Relaxed structures from a DFT study of Sc on Si's site at the Si core of the basal 90° Shockley partial in SiC (P63mc)

They can include metastable forms and reference structures, such as a clean host or a free molecule. Learned potentials proposed many of the starting structures, and made any amorphous part.

The defect in the dipole's cell (C448ScSi447, charge +1), relaxed in r2SCAN:
896
Lattice="19.5304 -20.1947 -1.4829 17.7455 20.1947 1.5496 0 0 12.3107" pbc="T T T"
C 7.012 -2.978 -0.083
Si 5.333 -2.252 -0.101
C 19.099 -17.97 -0.024
Si 20.899 -17.346 -0.028
C 20.981 -15.451 -0.005
C 15.687 -15.424 0
Si 17.461 -14.801 0.001
Si 22.774 -14.828 -0.001
C 17.498 -12.908 0.019
C 22.813 -12.922 0.024
Si 15.735 -12.276 0.02
Si 21.04 -12.288 0.023
Si 26.388 -12.318 0.045
C 10.428 -10.413 0.027
C 15.735 -10.396 0.037
C 21.052 -10.39 0.04
Si 13.963 -9.778 0.036
Si 19.272 -9.761 0.042
Si 24.62 -9.751 0.047
C 8.648 -7.949 0.006
Si 10.421 -7.354 0.039
C 31.816 -5.328 0.028
Si 6.935 -4.85 -0.032
Si 28.195 -4.587 0.045
C 33.732 -2.812 0.003
C 28.201 -2.578 0.03
Si 31.964 -2.155 -0.007
C 26.399 -10.398 0.05
C 13.942 -7.9 0.053
C 19.252 -7.863 0.059
C 24.618 -7.829 0.059
C 29.974 -7.829 0.051
Si 15.697 -7.259 0.06
Si 21.023 -7.232 0.062
Si 26.403 -7.183 0.061
C 10.413 -5.506 0.062
C 15.646 -5.375 0.083
C 20.973 -5.337 0.079
C 26.393 -5.251 0.072
Si 12.14 -4.818 0.084
Si 17.393 -4.728 0.085
Si 22.741 -4.695 0.083
C 12.085 -2.933 0.13
C 17.28 -2.835 0.105
C 22.631 -2.796 0.106
Si 15.482 -2.219 0.119
Si 20.797 -2.19 0.104
Si 26.275 -2.111 0.101
C 15.258 -0.334 0.146
C 20.59 -0.303 0.122
Si 18.772 0.325 0.118
Si 24.059 0.41 0.134
Si 10.321 -2.407 0.156
C 26.035 -0.188 0.186
Si 13.428 0.279 0.195
C 9.898 -0.573 0.452
C 8.31 -0.558 1.101
Si 7.891 -2.39 1.442
C 2.929 -0.318 1.418
Si 4.758 0.293 1.369
C 4.936 2.184 1.433
Si 6.777 2.767 1.44
Si 18.247 -17.331 1.52
C 23.655 -15.472 1.534
C 18.328 -15.44 1.536
Si 14.833 -14.775 1.541
Si 20.11 -14.812 1.538
Si 7.767 -7.347 1.539
C 7.78 -5.492 1.522
C 4.436 -2.874 1.45
C 31.037 -2.798 1.55
Si 2.713 -2.213 1.455
Si 34.67 -2.187 1.537
C 34.873 -0.292 1.505
Si 36.681 0.333 1.511
Si 31.468 0.384 1.496
C 31.588 2.273 1.533
Si 33.361 2.884 1.533
Si 28.18 3.04 1.543
C 6.819 4.675 1.495
Si 10.43 10.433 1.543
C 15.8 12.309 1.532
C 21.1 12.285 1.535
Si 17.585 12.932 1.53
Si 22.871 12.89 1.536
Si 12.245 12.965 1.528
C 17.644 14.825 1.51
C 22.909 14.766 1.513
Si 14.101 15.482 1.508
Si 19.435 15.453 1.504
C 19.553 17.35 1.474
Si 17.81 17.996 1.477
C 14.855 -12.894 1.558
C 20.15 -12.913 1.558
C 25.487 -12.947 1.577
Si 13.091 -12.268 1.559
Si 18.382 -12.283 1.56
Si 23.711 -12.297 1.568
C 13.088 -10.403 1.572
C 18.388 -10.393 1.577
C 23.725 -10.39 1.582
Si 11.313 -9.803 1.569
Si 16.613 -9.764 1.579
Si 21.943 -9.756 1.582
Si 27.292 -9.753 1.593
C 11.302 -7.943 1.578
C 16.589 -7.874 1.596
C 21.931 -7.849 1.598
C 27.298 -7.821 1.597
Si 13.054 -7.296 1.593
Si 18.352 -7.243 1.6
Si 23.71 -7.211 1.601
Si 29.084 -7.181 1.59
C 13.02 -5.423 1.619
C 18.298 -5.355 1.619
C 23.674 -5.305 1.616
C 29.102 -5.242 1.583
Si 9.543 -4.916 1.603
Si 14.753 -4.752 1.626
Si 20.055 -4.715 1.621
Si 30.945 -4.686 1.571
Si 25.456 -4.648 1.618
C 19.939 -2.821 1.639
C 25.38 -2.729 1.639
Si 18.127 -2.203 1.644
Si 23.508 -2.163 1.642
Si 29.272 -2.105 1.592
C 29.782 -0.31 1.591
C 10.51 2.085 1.648
C 15.941 2.202 1.643
C 21.259 2.231 1.629
C 26.426 2.417 1.638
Si 12.303 2.768 1.645
Si 17.701 2.839 1.631
Si 22.988 2.888 1.634
C 12.237 4.671 1.602
C 17.616 4.726 1.604
C 22.925 4.765 1.601
C 28.173 4.885 1.569
Si 8.626 5.285 1.561
Si 14.02 5.33 1.6
Si 19.377 5.368 1.6
Si 24.666 5.44 1.593
Si 29.948 5.457 1.553
C 8.635 7.217 1.555
C 13.992 7.238 1.577
C 19.34 7.259 1.579
C 24.645 7.305 1.576
C 29.953 7.324 1.569
Si 12.204 7.861 1.569
Si 17.558 7.881 1.575
Si 22.869 7.9 1.576
Si 28.18 7.926 1.57
C 12.207 9.775 1.551
C 17.551 9.771 1.556
C 22.857 9.769 1.562
Si 15.776 10.406 1.551
Si 21.088 10.4 1.555
Si 26.398 10.385 1.567
C 9.558 -3.086 1.666
C 14.653 -2.859 1.656
Si 12.868 -2.26 1.678
C 17.926 -0.317 1.656
C 23.293 -0.275 1.672
Si 16.108 0.309 1.674
Si 21.44 0.346 1.652
C 12.579 -0.377 1.76
Si 10.705 0.186 1.891
Si 26.614 0.595 1.856
Si 7.491 0.207 2.749
C 5.618 -0.359 2.879
Si 28.943 0.556 2.907
Si 6.935 -4.85 3.046
C 7.011 -2.977 2.995
Si 5.333 -2.252 2.977
C 32.286 -0.269 3.039
Si 2.071 0.321 2.966
C 7.684 2.105 2.969
C 2.238 2.213 2.989
Si 4.054 2.825 2.98
Si 5.929 5.33 3.035
C 20.289 14.809 3.047
Si 22.07 15.424 3.043
Si 16.78 15.465 3.045
C 16.895 17.363 3.022
C 19.104 -17.97 3.057
Si 20.901 -17.345 3.051
C 20.982 -15.451 3.073
C 15.688 -15.424 3.076
Si 17.463 -14.801 3.078
Si 22.775 -14.828 3.077
C 17.498 -12.907 3.096
C 22.814 -12.922 3.101
Si 15.736 -12.275 3.099
Si 21.041 -12.287 3.101
Si 26.388 -12.318 3.123
C 10.429 -10.41 3.106
C 15.736 -10.396 3.114
C 21.052 -10.39 3.117
C 26.399 -10.399 3.128
Si 13.963 -9.777 3.115
Si 19.272 -9.761 3.119
Si 24.619 -9.752 3.125
C 8.648 -7.948 3.084
C 13.942 -7.899 3.131
C 19.252 -7.863 3.136
C 24.617 -7.832 3.137
C 29.975 -7.83 3.131
Si 10.421 -7.354 3.117
Si 15.697 -7.258 3.138
Si 21.024 -7.232 3.139
Si 26.4 -7.185 3.139
C 10.413 -5.506 3.14
C 26.387 -5.259 3.149
C 31.82 -5.329 3.116
Si 28.187 -4.596 3.126
C 33.749 -2.819 3.087
C 28.183 -2.629 3.108
Si 31.99 -2.156 3.079
Si 34.063 0.348 3.058
C 34.209 2.239 3.069
C 29 2.396 3.079
Si 9.544 2.691 3.139
Si 30.775 2.948 3.073
C 9.527 4.625 3.118
C 14.936 4.709 3.144
C 20.277 4.739 3.141
C 25.544 4.845 3.137
C 30.808 4.817 3.09
Si 11.32 5.294 3.131
Si 16.708 5.354 3.139
Si 22.029 5.388 3.138
Si 27.3 5.484 3.105
C 11.31 7.218 3.11
C 16.672 7.252 3.117
C 21.996 7.271 3.118
C 27.292 7.338 3.11
Si 9.53 7.861 3.094
Si 14.884 7.871 3.113
Si 20.218 7.887 3.115
Si 25.519 7.922 3.114
C 9.537 9.786 3.083
C 14.883 9.771 3.093
C 20.207 9.769 3.097
C 25.51 9.779 3.106
Si 13.106 10.412 3.087
Si 18.437 10.405 3.092
Si 23.737 10.392 3.098
C 13.127 12.324 3.072
C 18.457 12.3 3.072
C 23.739 12.263 3.08
Si 14.921 12.942 3.068
Si 20.234 12.921 3.07
C 14.977 14.838 3.05
C 15.646 -5.374 3.16
C 20.973 -5.337 3.155
Si 12.14 -4.818 3.162
Si 17.393 -4.728 3.162
Si 22.741 -4.695 3.158
C 12.085 -2.933 3.208
C 17.28 -2.835 3.182
C 22.634 -2.795 3.174
Si 10.321 -2.407 3.234
Si 15.482 -2.219 3.196
Si 20.8 -2.189 3.176
Si 26.26 -2.09 3.194
C 15.258 -0.334 3.222
C 20.599 -0.303 3.184
Si 18.777 0.325 3.187
Si 24.076 0.384 3.247
C 13.246 2.17 3.196
C 18.61 2.215 3.171
C 23.872 2.266 3.176
Si 15.019 2.818 3.178
Si 20.357 2.855 3.166
Si 25.565 2.995 3.179
C 25.906 -0.215 3.344
Si 13.428 0.279 3.271
C 9.898 -0.573 3.53
C 8.31 -0.558 4.179
Si 4.757 0.293 4.447
C 4.436 -2.874 4.528
Si 7.891 -2.39 4.52
Si 2.712 -2.213 4.534
C 2.927 -0.317 4.497
C 29.62 -0.197 4.472
Si 31.433 0.384 4.547
C 4.936 2.184 4.511
Si 6.776 2.767 4.517
C 18.004 19.892 4.533
Si 18.244 -17.333 4.598
C 23.655 -15.472 4.612
C 18.326 -15.441 4.614
Si 14.833 -14.774 4.618
Si 20.109 -14.813 4.615
C 14.855 -12.893 4.635
C 20.15 -12.913 4.636
Si 13.091 -12.268 4.637
Si 18.382 -12.283 4.638
Si 23.711 -12.298 4.646
Si 11.314 -9.802 4.648
Si 7.767 -7.347 4.617
C 7.78 -5.492 4.6
Si 30.93 -4.668 4.649
C 31.004 -2.763 4.623
Si 34.678 -2.188 4.62
Si 29.217 -2.062 4.611
C 34.895 -0.294 4.599
Si 36.691 0.333 4.597
C 31.587 2.274 4.603
Si 33.365 2.883 4.609
Si 28.165 3.036 4.631
C 6.819 4.675 4.573
C 28.175 4.878 4.633
Si 8.626 5.285 4.639
Si 29.948 5.458 4.631
C 8.635 7.217 4.632
C 29.952 7.324 4.645
Si 12.204 7.861 4.646
Si 28.18 7.93 4.648
C 12.207 9.775 4.629
C 17.551 9.771 4.634
C 22.855 9.771 4.639
Si 10.431 10.432 4.622
Si 15.776 10.406 4.629
Si 21.087 10.401 4.633
Si 26.397 10.386 4.645
C 15.8 12.308 4.611
C 21.099 12.286 4.613
Si 17.585 12.932 4.608
Si 22.871 12.891 4.614
Si 12.247 12.965 4.612
C 17.645 14.824 4.588
C 22.908 14.766 4.591
Si 14.107 15.479 4.59
Si 19.435 15.453 4.582
C 19.554 17.35 4.552
Si 17.811 17.995 4.556
C 25.487 -12.947 4.655
C 13.088 -10.404 4.65
C 18.388 -10.394 4.655
C 23.725 -10.391 4.66
Si 16.613 -9.765 4.657
Si 21.942 -9.757 4.66
Si 27.292 -9.753 4.67
C 11.303 -7.942 4.657
C 16.589 -7.875 4.674
C 21.929 -7.851 4.675
C 27.297 -7.823 4.675
Si 13.055 -7.296 4.672
Si 18.352 -7.244 4.678
Si 23.707 -7.214 4.678
Si 29.083 -7.181 4.67
C 13.021 -5.423 4.697
C 18.297 -5.355 4.696
C 23.668 -5.311 4.692
C 29.097 -5.246 4.661
Si 9.543 -4.916 4.68
Si 14.753 -4.752 4.704
Si 20.055 -4.715 4.698
Si 25.448 -4.653 4.695
C 9.558 -3.086 4.744
C 14.654 -2.859 4.733
C 19.94 -2.82 4.712
C 25.358 -2.747 4.717
Si 18.127 -2.202 4.719
Si 23.493 -2.161 4.72
C 17.927 -0.316 4.728
Si 16.108 0.309 4.749
Si 21.422 0.342 4.73
C 10.51 2.085 4.726
C 15.94 2.202 4.72
C 21.249 2.231 4.707
C 26.428 2.398 4.71
Si 12.304 2.768 4.722
Si 17.7 2.838 4.707
Si 22.98 2.885 4.708
C 12.237 4.671 4.679
C 17.615 4.726 4.681
C 22.919 4.765 4.679
Si 14.02 5.33 4.677
Si 19.377 5.368 4.676
Si 24.658 5.446 4.671
C 13.992 7.238 4.654
C 19.34 7.259 4.656
C 24.64 7.31 4.655
Si 17.558 7.881 4.653
Si 22.866 7.902 4.654
Si 12.868 -2.26 4.756
C 12.58 -0.377 4.838
C 23.231 -0.28 4.752
Si 10.705 0.186 4.969
Si 26.638 0.559 4.958
Si 7.492 0.207 5.827
Si 28.827 0.563 5.944
C 5.619 -0.359 5.957
Si 2.072 0.321 6.048
C 7.684 2.105 6.047
C 19.096 -17.97 6.136
Si 20.897 -17.346 6.13
Si 6.935 -4.85 6.124
C 7.012 -2.978 6.072
Si 5.333 -2.252 6.055
C 32.24 -0.267 6.097
Si 34.039 0.349 6.127
C 2.238 2.213 6.069
C 34.203 2.238 6.146
C 29.006 2.407 6.144
Si 4.054 2.825 6.059
Si 30.769 2.949 6.146
Si 5.929 5.33 6.113
Si 14.922 12.941 6.148
Si 20.234 12.921 6.148
C 14.979 14.837 6.132
C 20.289 14.809 6.126
Si 22.07 15.424 6.121
Si 16.782 15.464 6.125
C 16.9 17.361 6.103
C 20.98 -15.452 6.151
C 15.685 -15.426 6.153
Si 17.46 -14.802 6.156
Si 22.774 -14.829 6.155
C 17.497 -12.908 6.174
C 22.813 -12.923 6.179
Si 15.735 -12.276 6.177
Si 21.04 -12.288 6.178
Si 26.388 -12.318 6.201
C 10.428 -10.413 6.183
C 15.735 -10.396 6.192
C 21.051 -10.392 6.195
C 26.398 -10.399 6.206
Si 13.963 -9.778 6.193
Si 19.271 -9.761 6.197
Si 24.618 -9.752 6.202
C 8.648 -7.948 6.162
C 13.942 -7.9 6.209
C 19.251 -7.864 6.214
C 24.615 -7.833 6.215
C 29.975 -7.832 6.208
Si 10.421 -7.354 6.195
Si 15.697 -7.258 6.216
Si 21.021 -7.234 6.217
Si 26.399 -7.187 6.215
C 10.413 -5.506 6.218
C 15.647 -5.374 6.238
C 20.969 -5.339 6.233
C 26.384 -5.262 6.225
C 31.814 -5.321 6.19
Si 12.14 -4.818 6.239
Si 17.394 -4.728 6.24
Si 22.736 -4.698 6.235
Si 28.18 -4.587 6.194
C 33.736 -2.814 6.161
C 28.166 -2.608 6.165
Si 31.971 -2.155 6.153
C 18.604 2.216 6.249
C 23.86 2.263 6.249
Si 9.544 2.691 6.216
Si 20.35 2.856 6.241
Si 25.558 2.987 6.236
C 9.527 4.625 6.196
C 14.936 4.709 6.222
C 20.274 4.74 6.219
C 25.54 4.842 6.208
C 30.81 4.819 6.164
Si 11.32 5.294 6.209
Si 16.709 5.354 6.216
Si 22.025 5.389 6.213
Si 27.298 5.477 6.178
C 11.31 7.218 6.187
C 16.672 7.251 6.195
C 21.995 7.272 6.196
C 27.292 7.333 6.185
Si 9.53 7.861 6.172
Si 14.885 7.871 6.19
Si 20.218 7.888 6.193
Si 25.519 7.922 6.191
C 9.537 9.785 6.161
C 14.883 9.77 6.171
C 20.207 9.769 6.175
C 25.51 9.779 6.185
Si 13.106 10.412 6.166
Si 18.437 10.405 6.17
Si 23.737 10.392 6.176
C 13.129 12.323 6.152
C 18.457 12.3 6.15
C 23.739 12.263 6.158
C 12.085 -2.933 6.286
C 17.282 -2.834 6.259
C 22.621 -2.801 6.252
Si 10.321 -2.407 6.311
Si 15.483 -2.219 6.273
Si 20.792 -2.188 6.253
Si 26.225 -2.085 6.263
C 15.26 -0.333 6.299
C 20.573 -0.304 6.262
Si 13.429 0.279 6.349
Si 18.766 0.324 6.265
Si 24.031 0.372 6.309
C 13.247 2.17 6.273
Si 15.019 2.818 6.255
C 25.813 -0.23 6.403
C 9.898 -0.573 6.607
C 8.31 -0.558 7.257
C 29.613 -0.201 7.477
Si 4.759 0.293 7.525
C 4.437 -2.874 7.606
Si 7.891 -2.39 7.598
Si 2.713 -2.213 7.612
C 2.93 -0.318 7.576
Si 31.399 0.384 7.615
C 4.936 2.184 7.589
Si 6.777 2.767 7.595
C 19.554 17.35 7.631
Si 17.812 17.995 7.637
C 18.005 19.892 7.619
Si 18.235 -17.334 7.677
C 23.654 -15.472 7.69
C 18.322 -15.443 7.692
Si 14.828 -14.779 7.696
Si 20.106 -14.814 7.693
C 14.854 -12.896 7.712
C 20.149 -12.914 7.714
C 25.487 -12.947 7.732
Si 13.09 -12.273 7.715
Si 18.381 -12.284 7.716
Si 23.711 -12.298 7.723
C 13.087 -10.406 7.728
C 18.388 -10.394 7.733
C 23.724 -10.391 7.737
Si 11.314 -9.804 7.725
Si 16.613 -9.765 7.735
Si 21.941 -9.758 7.738
Si 27.291 -9.753 7.748
C 11.303 -7.943 7.734
Si 7.767 -7.347 7.694
Si 13.055 -7.296 7.749
Si 29.081 -7.18 7.744
C 7.78 -5.492 7.677
C 29.092 -5.245 7.733
Si 30.924 -4.665 7.725
C 30.992 -2.763 7.7
Si 34.665 -2.186 7.697
Si 29.205 -2.056 7.664
C 34.861 -0.291 7.678
Si 36.674 0.334 7.676
C 31.58 2.272 7.675
Si 33.356 2.881 7.685
Si 28.163 3.033 7.693
C 6.819 4.675 7.65
C 28.174 4.875 7.706
Si 8.626 5.285 7.716
Si 24.658 5.444 7.744
Si 29.947 5.455 7.707
C 8.635 7.217 7.71
C 13.992 7.238 7.732
C 19.339 7.259 7.735
C 24.641 7.308 7.733
C 29.952 7.322 7.722
Si 12.204 7.861 7.724
Si 17.557 7.881 7.731
Si 22.867 7.901 7.732
Si 28.179 7.925 7.725
C 12.207 9.774 7.707
C 17.551 9.771 7.712
C 22.856 9.77 7.717
Si 10.431 10.432 7.699
Si 15.776 10.406 7.707
Si 21.088 10.401 7.711
Si 26.398 10.385 7.723
C 15.801 12.308 7.69
C 21.099 12.286 7.691
Si 17.585 12.932 7.686
Si 22.871 12.89 7.692
Si 12.244 12.969 7.687
C 17.645 14.824 7.667
C 22.908 14.766 7.669
Si 14.102 15.482 7.666
Si 19.436 15.453 7.661
C 16.589 -7.875 7.752
C 21.927 -7.852 7.753
C 27.296 -7.823 7.752
Si 18.352 -7.243 7.756
Si 23.704 -7.217 7.756
C 13.021 -5.423 7.774
C 18.297 -5.354 7.775
C 23.663 -5.314 7.77
Si 9.543 -4.916 7.758
Si 14.753 -4.752 7.781
Si 20.055 -4.715 7.777
Si 25.441 -4.661 7.768
C 9.559 -3.086 7.822
C 14.655 -2.858 7.811
C 19.939 -2.819 7.794
C 25.341 -2.76 7.79
Si 12.869 -2.26 7.834
Si 18.127 -2.201 7.799
Si 23.478 -2.165 7.794
C 17.925 -0.315 7.811
C 23.182 -0.285 7.819
Si 16.107 0.309 7.829
Si 21.394 0.341 7.804
C 10.511 2.085 7.803
C 15.939 2.202 7.799
C 21.242 2.232 7.784
C 26.42 2.399 7.767
Si 12.304 2.768 7.8
Si 17.699 2.839 7.786
Si 22.973 2.888 7.775
C 12.237 4.671 7.757
C 17.615 4.726 7.76
C 22.917 4.767 7.755
Si 14.02 5.33 7.755
Si 19.376 5.368 7.754
C 12.581 -0.377 7.915
Si 26.607 0.551 7.947
Si 10.706 0.186 8.046
Si 7.492 0.207 8.904
C 5.62 -0.359 9.035
Si 28.799 0.535 8.952
C 7.012 -2.978 9.15
Si 5.334 -2.252 9.132
Si 2.07 0.321 9.123
C 7.685 2.105 9.124
C 2.237 2.212 9.145
Si 4.053 2.825 9.136
C 19.096 -17.971 9.21
Si 20.896 -17.346 9.206
C 20.98 -15.452 9.228
C 15.68 -15.427 9.232
Si 17.456 -14.804 9.234
Si 22.773 -14.829 9.232
C 8.649 -7.949 9.239
Si 6.935 -4.85 9.202
C 33.724 -2.808 9.238
C 28.146 -2.628 9.226
Si 31.953 -2.147 9.232
C 32.18 -0.256 9.195
Si 34.005 0.351 9.214
C 34.189 2.239 9.226
C 28.995 2.38 9.203
Si 30.755 2.94 9.217
C 30.804 4.813 9.24
Si 5.928 5.33 9.191
Si 9.53 7.861 9.25
C 9.537 9.785 9.239
C 14.882 9.771 9.249
Si 13.105 10.413 9.243
Si 18.438 10.405 9.248
C 13.127 12.326 9.228
C 18.458 12.3 9.228
C 23.74 12.261 9.235
Si 14.921 12.943 9.225
Si 20.234 12.92 9.226
C 14.975 14.84 9.209
C 20.29 14.808 9.204
Si 22.071 15.424 9.199
Si 16.778 15.466 9.202
C 16.891 17.364 9.18
C 17.496 -12.91 9.252
C 22.813 -12.922 9.257
Si 15.734 -12.277 9.254
Si 21.04 -12.288 9.256
Si 26.388 -12.318 9.279
C 10.429 -10.415 9.26
C 15.735 -10.397 9.27
C 21.051 -10.392 9.273
C 26.398 -10.399 9.284
Si 13.963 -9.778 9.27
Si 19.272 -9.761 9.275
Si 24.618 -9.753 9.28
C 13.942 -7.9 9.286
C 19.251 -7.863 9.292
C 24.614 -7.834 9.292
C 29.973 -7.828 9.286
Si 10.421 -7.354 9.272
Si 15.697 -7.258 9.294
Si 21.022 -7.233 9.295
Si 26.397 -7.188 9.293
C 10.413 -5.506 9.295
C 15.647 -5.374 9.316
C 20.971 -5.338 9.312
C 26.378 -5.265 9.303
C 31.811 -5.319 9.266
Si 12.14 -4.818 9.317
Si 17.393 -4.728 9.318
Si 22.739 -4.697 9.315
Si 28.173 -4.594 9.263
C 17.281 -2.834 9.338
C 22.626 -2.797 9.339
Si 20.792 -2.187 9.336
Si 26.218 -2.113 9.32
Si 23.974 0.378 9.349
C 18.605 2.216 9.329
C 23.858 2.267 9.319
Si 9.544 2.691 9.294
Si 15.019 2.818 9.334
Si 20.351 2.856 9.32
Si 25.557 2.994 9.283
C 9.527 4.625 9.273
C 14.936 4.709 9.3
C 20.275 4.74 9.298
C 25.542 4.84 9.285
Si 11.32 5.294 9.287
Si 16.708 5.354 9.295
Si 22.026 5.39 9.291
Si 27.304 5.467 9.258
C 11.31 7.218 9.265
C 16.672 7.252 9.273
C 21.995 7.271 9.274
C 27.294 7.326 9.263
Si 14.884 7.871 9.268
Si 20.218 7.887 9.271
Si 25.521 7.918 9.269
C 20.207 9.769 9.253
C 25.511 9.776 9.262
Si 23.738 10.39 9.254
C 12.085 -2.933 9.363
Si 10.321 -2.407 9.389
Si 15.483 -2.219 9.352
C 15.259 -0.333 9.379
C 20.578 -0.302 9.353
C 25.752 -0.252 9.39
Si 13.429 0.279 9.427
Si 18.767 0.325 9.35
C 13.247 2.17 9.352
C 9.899 -0.573 9.685
C 8.31 -0.558 10.334
C 29.462 -0.238 10.5
Si 4.758 0.293 10.602
C 4.437 -2.874 10.683
Si 7.891 -2.39 10.675
Si 2.713 -2.213 10.688
Si 29.194 -2.069 10.711
C 2.929 -0.318 10.652
C 34.868 -0.292 10.743
Si 36.676 0.333 10.747
Si 31.305 0.405 10.719
C 4.936 2.183 10.666
Si 6.777 2.767 10.673
C 6.819 4.675 10.728
C 17.644 14.825 10.743
C 22.909 14.765 10.746
Si 14.097 15.486 10.743
Si 19.435 15.453 10.737
C 19.553 17.35 10.708
Si 17.809 17.996 10.712
C 18.001 19.891 10.691
Si 18.238 -17.334 10.751
C 23.655 -15.472 10.767
C 18.323 -15.442 10.769
Si 14.828 -14.778 10.775
Si 20.107 -14.813 10.77
C 14.855 -12.894 10.79
C 20.149 -12.914 10.791
C 25.487 -12.947 10.81
Si 13.091 -12.272 10.792
Si 18.381 -12.284 10.793
Si 23.711 -12.298 10.801
C 13.087 -10.406 10.805
C 18.388 -10.394 10.81
C 23.725 -10.39 10.816
Si 11.314 -9.804 10.802
Si 16.613 -9.765 10.812
Si 21.942 -9.757 10.815
Si 27.291 -9.753 10.825
C 11.303 -7.943 10.811
C 16.589 -7.875 10.829
C 21.929 -7.85 10.831
C 27.296 -7.821 10.83
Si 7.767 -7.347 10.772
Si 13.054 -7.297 10.826
Si 18.352 -7.243 10.833
Si 23.708 -7.214 10.834
Si 29.08 -7.178 10.823
C 7.78 -5.492 10.755
C 23.67 -5.309 10.85
C 29.091 -5.236 10.811
Si 9.543 -4.916 10.835
Si 30.925 -4.665 10.802
C 30.987 -2.761 10.777
Si 34.665 -2.185 10.77
C 31.553 2.279 10.761
C 26.423 2.381 10.834
Si 33.339 2.879 10.766
Si 28.2 2.98 10.792
C 12.237 4.671 10.835
C 17.615 4.726 10.838
C 22.922 4.767 10.834
C 28.172 4.844 10.784
Si 8.626 5.285 10.794
Si 14.02 5.33 10.833
Si 19.377 5.368 10.833
Si 24.663 5.441 10.823
Si 29.946 5.442 10.789
C 8.635 7.217 10.788
C 13.992 7.238 10.81
C 19.34 7.259 10.813
C 24.643 7.305 10.811
C 29.95 7.314 10.801
Si 12.203 7.861 10.802
Si 17.557 7.881 10.809
Si 22.868 7.9 10.81
Si 28.181 7.924 10.802
C 12.206 9.775 10.784
C 17.551 9.771 10.79
C 22.857 9.769 10.795
Si 10.43 10.433 10.777
Si 15.776 10.407 10.785
Si 21.088 10.4 10.789
Si 26.398 10.384 10.8
C 15.8 12.309 10.766
C 21.1 12.285 10.768
Si 17.585 12.932 10.763
Si 22.872 12.89 10.769
Si 12.243 12.97 10.764
C 13.02 -5.423 10.852
C 18.298 -5.354 10.853
Si 14.753 -4.752 10.859
Si 20.055 -4.715 10.855
Si 25.45 -4.655 10.851
C 9.559 -3.086 10.899
C 14.654 -2.859 10.889
C 19.939 -2.82 10.875
C 25.365 -2.741 10.88
Si 12.868 -2.26 10.911
Si 18.127 -2.202 10.879
Si 23.491 -2.162 10.88
C 17.926 -0.316 10.893
C 23.23 -0.275 10.919
Si 16.107 0.309 10.909
Si 21.412 0.344 10.895
Si 26.357 0.577 10.855
C 10.511 2.085 10.881
C 15.94 2.202 10.877
C 21.251 2.232 10.864
Si 12.304 2.768 10.878
Si 17.7 2.839 10.865
Si 22.98 2.892 10.854
C 12.58 -0.377 10.993
Si 10.705 0.186 11.124
Si 7.492 0.207 11.982
C 5.619 -0.359 12.112
C 32.205 -0.264 12.238
Si 2.071 0.321 12.199
C 7.684 2.105 12.202
C 2.237 2.213 12.221
Si 4.053 2.825 12.213
Si 34.02 0.349 12.271
C 34.193 2.238 12.298
C 28.988 2.411 12.337
Si 30.734 2.931 12.316
C 30.81 4.814 12.326
Si 5.928 5.33 12.268
Si 27.311 5.467 12.333
C 11.31 7.218 12.342
C 27.296 7.326 12.339
Si 9.53 7.861 12.327
Si 14.884 7.871 12.346
Si 20.218 7.887 12.348
Si 25.522 7.918 12.346
C 9.537 9.786 12.316
C 14.883 9.77 12.326
C 20.208 9.769 12.33
C 25.512 9.775 12.34
Si 13.106 10.412 12.32
Si 18.438 10.405 12.325
Si 23.738 10.39 12.331
C 13.128 12.324 12.303
C 18.458 12.3 12.305
C 23.74 12.261 12.313
Si 14.921 12.943 12.301
Si 20.234 12.92 12.303
C 14.975 14.841 12.283
C 20.289 14.809 12.281
Si 22.07 15.424 12.276
Si 16.778 15.466 12.278
C 16.891 17.364 12.255
Sc 28.533 0.29 12.374
C 13.247 2.17 12.429
C 18.61 2.216 12.407
C 23.875 2.276 12.4
Si 9.544 2.691 12.372
Si 15.019 2.818 12.411
Si 20.356 2.856 12.4
Si 25.574 2.988 12.403
C 9.527 4.625 12.351
C 14.936 4.709 12.378
C 20.277 4.739 12.376
C 25.551 4.835 12.36
Si 11.319 5.294 12.364
Si 16.708 5.354 12.372
Si 22.029 5.388 12.371
C 16.672 7.252 12.35
C 21.996 7.27 12.351
C 18.003 19.891 13.765
